First-principles data

Within DFT (r2SCAN), a N–Ni defect pair (N_Si–Ni_i) in diamond cubic silicon in Fd-3m, No. 227 (net spin moment: 0 μB for charge +1, 1 μB for charge 0, metastable defect configuration for charge 0) (remark: such barriers missed their lab check, and real ones can be far lower) is found to have a classical barrier for hole capture at charge state 0 (configuration-coordinate diagram) of 0.00 eV and a non-radiative hole-capture barrier by Marcus theory, starting from charge state 0 of 0.00 eV. P on O's site in wurtzite ZnO in P63mc (net spin 0 μB at charge +7 and 1 μB at charge +6) was studied in HISS (remark: it has rearranged away from the named sites; the same atoms are lower as another defect; an unsure charge correction; one vibration describes it poorly; such barriers missed their lab check, and real ones can be far lower), where its classical barrier for hole capture at charge state +6 (configuration-coordinate diagram) equals 0.09 eV. Within DD-r2SCAN, a Fe–In defect pair (Fe_Ga–In_Ga) in wurtzite gallium nitride in P63mc, No. 186 (spin state with total moment 4 μB for defect charge +1 and 5 μB for defect charge 0) (remark: from an extrapolated curve; such barriers missed their lab check, and real ones can be far lower) is found to have a classical barrier for hole capture at charge state 0 (configuration-coordinate diagram) of 0.01 eV and a non-radiative hole-capture barrier by Marcus theory, starting from charge state 0 of 0.02 eV. Within hybrid DFT (HSE06), a Si interstitial in 3C-silicon carbide (spin state with total moment 1 μB for defect charge +1 and 0 μB for defect charge 0) (remark: one charge is never the lowest (negative U); such barriers missed their lab check, and real ones can be far lower) is found to have a classical thermal barrier for electron capture from the 1D configuration-coordinate model, starting charge state +1 of 0.22 eV, an Eb (Marcus), electron capture, q = +1 of 0.15 eV and a non-radiative hole-capture barrier by Marcus theory, starting from charge state 0 of 1.32 eV. Within DD-r2SCAN, Tc on Ti's site in rutile TiO2 in P42/mnm (net spin 3 μB at charge 0 and 2 μB at charge -1) (remark: depends on the cell's size; from an extrapolated curve; such barriers missed their lab check, and real ones can be far lower) is found to have a classical thermal barrier for electron capture from the 1D configuration-coordinate model, starting charge state 0 of 0.05 eV and an Eb (Marcus), electron capture, q = 0 of 0.05 eV. Within HISS, a Fe substitutional on Hf in HZO in Pc, No. 7 (spin state with total moment 5 μB for defect charge +1 and 6 μB for defect charge 0) (remark: the same atoms are lower as another defect; the spin is unsure; the host also self-traps holes; such barriers missed their lab check, and real ones can be far lower) is found to have a classical barrier for hole capture at charge state 0 (configuration-coordinate diagram) of 0.02 eV and a non-radiative hole-capture barrier by Marcus theory, starting from charge state 0 of 0.04 eV. Within DFT (r2SCAN), S on O's site next to a vacancy of O in monoclinic HfO2 in P21/c (on the O site with 3 Hf neighbours at a mean 2.08 Å and the O site with 3 Hf neighbours at a mean 2.08 Å, net spin 0 μB at charge +2 and 1 μB at charge +1, in a metastable form at charge +1) (remark: it has rearranged away from the named sites; from an extrapolated curve; such barriers missed their lab check, and real ones can be far lower) is found to have a classical thermal barrier for electron capture from the 1D configuration-coordinate model, starting charge state +2 of 0.01 eV. Within hybrid DFT (HSE06), a C–Li defect pair (C_O–Li_i) in alpha-quartz silica in P3221, No. 154 (net spin moment: 2 μB for charge +1, 1 μB for charge 0, metastable defect configuration for charge +1) (remark: a lower electronic state was found; the pair isn't bound at some charges; such barriers missed their lab check, and real ones can be far lower) is found to have a classical barrier for hole capture at charge state 0 (configuration-coordinate diagram) of 0.05 eV and a non-radiative hole-capture barrier by Marcus theory, starting from charge state 0 of 0.02 eV. Within HISS, a vanadium substitutional on Y in cubic yttrium oxide (6-coordinate Y site, mean Y–O bond length 2.28 Å, spin-only moments 1 μB (charge +1) and 2 μB (charge 0)) (remark: a real capture probably passes through an excited state; the carrier changes its orbital on the way; such barriers missed their lab check, and real ones can be far lower) is found to have a classical thermal barrier for electron capture from the 1D configuration-coordinate model, starting charge state +1 of 1.04 eV and an Eb (Marcus), electron capture, q = +1 of 1.07 eV. Interstitial O next to interstitial O in beta-Si3N4 in P63/m (net spin 1 μB at charge -1 and 0 μB at charge -2) was studied in DFT (r2SCAN) (remark: such barriers missed their lab check, and real ones can be far lower), where its classical thermal barrier for electron capture from the 1D configuration-coordinate model, starting charge state -1 equals 0.83 eV. Interstitial H in bromellite (beryllium oxide) (net spin moment: 0 μB for charge +1, 1 μB for charge 0, metastable defect configuration for charge 0) was studied in hybrid DFT (HSE06) (remark: one charge is never the lowest (negative U); from an extrapolated curve; such barriers missed their lab check, and real ones can be far lower), where its classical thermal barrier for electron capture from the 1D configuration-coordinate model, starting charge state +1 equals 0.02 eV, its Eb (Marcus), electron capture, q = +1 equals 0.03 eV and its non-radiative hole-capture barrier by Marcus theory, starting from charge state 0 equals 1.01 eV. Within HISS, Ti on Al's site next to interstitial H in wurtzite AlN in P63mc (net spin 1 μB at charge +1 and 0 μB at charge 0, in a metastable form at charge 0) (remark: one charge is never the lowest (negative U); a lower electronic state was found; such barriers missed their lab check, and real ones can be far lower) is found to have a classical thermal barrier for electron capture from the 1D configuration-coordinate model, starting charge state +1 of 0.09 eV and an Eb (Marcus), electron capture, q = +1 of 0.07 eV.